DFT results

Compound & Case & Method & Remark & Result \\
\hline
rutile TiO2 with 1 Al for Ti and 1 Cl for O in 8 formula units & lowest arrangement found, stress-free, space group Cm & r²SCAN+rVV10 & not checked against measurements & effective coordination number of Ti 5.2; largest displacement of Ti from its ideal site 0.41 Å; largest displacement of O from its ideal site 0.14 Å; largest displacement of Cl from its ideal site 0.11 Å \\
Hf0.5Zr0.5O2 (polar orthorhombic, Pca2_1) co-doped with La on 12.5% and Ti on 6.25% of cation sites, with charge-compensating vacancies on 3.12% of the O sublattice & fully relaxed, single Hf13Zr13La4Ti2O62 SQS & r²SCAN+rVV10 & - & effective coordination number of Ti 4.9; mean bond length of Ti 1.930 Å; effective coordination number of O 3.1; mean bond length of O 2.125 Å \\
tetragonal ZrO2:Ti (P42/nmc, Ti at 6.25% of cations) & film constrained in plane to the (001) net of the polar phase, biaxially strained by -2%, own lowest-energy orientation, alloy modeled by one Zr30Ti2O64 SQS & r²SCAN+rVV10 & - & effective coordination number of Ti 4.2; mean bond length of Ti 1.881 Å; effective coordination number of Zr 6.5; mean bond length of Zr 2.137 Å; effective coordination number of O 3.1; mean bond length of O 2.118 Å \\
SrTiO3 perovskite (1 Al replacing Ti, 1 H interstitial, 8-f.u. cell) & lowest-energy configuration found, zero stress, space group P1 & r²SCAN+rVV10 & not checked against measurements & effective coordination number of Ti 5.8; largest displacement of Ti from its ideal site 0.21 Å; mean bond length of Al 1.922 Å; shortest bond of Al 1.873 Å; effective coordination number of Al 6; largest displacement of Al from its ideal site 0.04 Å \\
perovskite-type CaTiO3 & (111) film clamped to the lattice of SrRuO3, space group Pc & r²SCAN+rVV10 & not checked against measurements & effective coordination number of Ti 5.7; largest displacement of Ti from its ideal site 0.12 Å; largest displacement of O from its ideal site 0.45 Å \\
perovskite CaTiO3 with 1 N for O and 1 F for O in 8 formula units & lowest arrangement found, stress-free, space group P1 & r²SCAN+rVV10 & not checked against measurements & effective coordination number of Ti 5.8; largest displacement of Ti from its ideal site 0.18 Å; largest displacement of O from its ideal site 0.49 Å; largest displacement of N from its ideal site 0.48 Å; largest displacement of F from its ideal site 0.52 Å \\
rutile TiO2 with 2 Al for Ti and 1 O vacancy in 8 formula units & lowest arrangement found, (100) film at +2% biaxial strain, space group P1 & r²SCAN+rVV10 & not checked against measurements & effective coordination number of Ti 5.3; largest displacement of Ti from its ideal site 0.44 Å; largest displacement of O from its ideal site 0.29 Å \\
rutile TiO2 with 1 Mg for Ti and 1 O vacancy in 8 formula units & lowest arrangement found, (110) film at -2% biaxial strain, space group Cm & r²SCAN+rVV10 & not checked against measurements; for one orientation of the dopants & effective coordination number of Ti 5.4; largest displacement of Ti from its ideal site 0.43 Å; largest displacement of O from its ideal site 0.17 Å \\
Ruddlesden-Popper Sr3Ti2O7 supercell (2 f.u.) in which Hf replaces 2 of the Ti atoms & lowest arrangement found, stress-free, space group Cc & r²SCAN+rVV10 & not checked against measurements & effective coordination number of Ti 5.8; largest displacement of Ti from its ideal site 0.10 Å; mean bond length of Hf 2.058 Å; shortest bond of Hf 2.038 Å; effective coordination number of Hf 6; largest displacement of Hf from its ideal site 0.04 Å \\
Ruddlesden-Popper Sr3Ti2O7 & (001) film at -0.5% biaxial strain, space group I4/mmm & r²SCAN+rVV10 & not checked against measurements & effective coordination number of Ti 6; largest displacement of Ti from its ideal site 0.04 Å; largest displacement of O from its ideal site 0.05 Å \\
rutile-phase TiO2 containing 2 Al in place of Ti and 1 vacant O site per 8 formula units & most stable configuration found, (101)-oriented film pseudomorphic on MoO2, P1 symmetry & r²SCAN+rVV10 & not checked against measurements & effective coordination number of Ti 4.9; largest displacement of Ti from its ideal site 0.49 Å; largest displacement of O from its ideal site 0.29 Å \\
perovskite-phase CaTiO3 with Hf occupying 5 of the Ti sites in 8 formula units & single SQS, zero stress, space group P1 & r²SCAN+rVV10 & not checked against measurements & effective coordination number of Ti 5.5; largest displacement of Ti from its ideal site 0.14 Å; mean bond length of Hf 2.068 Å; shortest bond of Hf 2.041 Å; effective coordination number of Hf 6; largest displacement of Hf from its ideal site 0.02 Å \\
HfO2:Ti (Pca2₁, Ti on 6.25% of cation sites) & (111) epitaxial film, -3% biaxial strain, alloy modeled by one Hf30Ti2O64 SQS & r²SCAN+rVV10 & - & effective coordination number of Ti 6.3; mean bond length of Ti 2.012 Å; effective coordination number of Hf 6.8; mean bond length of Hf 2.106 Å; effective coordination number of O 3.4; mean bond length of O 2.098 Å \\
rutile TiO2 with 2 Al for Ti and 1 O vacancy in 16 formula units & lowest arrangement found, (101) film clamped to the lattice of RuO2, space group P1 & r²SCAN+rVV10 & not checked against measurements; the rutile cell can't hold a distortion that may lower it; for one orientation of the dopants & effective coordination number of Ti 5.6; largest displacement of Ti from its ideal site 0.40 Å; largest displacement of O from its ideal site 0.19 Å \\
tetragonal HfO2:Ti (P42/nmc, Ti at 12.5% of cations) & fully relaxed, single Hf28Ti4O64 SQS & r²SCAN+rVV10 & the tetragonal cell is distorted, and is tetragonal only on average; the atoms moved further after the cell was relaxed, which leaves some stress & effective coordination number of Ti 4.8; mean bond length of Ti 1.911 Å; effective coordination number of Hf 6.4; mean bond length of Hf 2.122 Å; effective coordination number of O 3.1; mean bond length of O 2.090 Å \\
HfO2:Ti (Pca2₁, Ti on 12.5% of cation sites) & (001) epitaxial film, 0% biaxial strain, alloy modeled by one Hf28Ti4O64 SQS & r²SCAN+rVV10 & - & effective coordination number of Ti 6.1; mean bond length of Ti 2.020 Å; effective coordination number of Hf 6.8; mean bond length of Hf 2.126 Å; effective coordination number of O 3.4; mean bond length of O 2.109 Å \\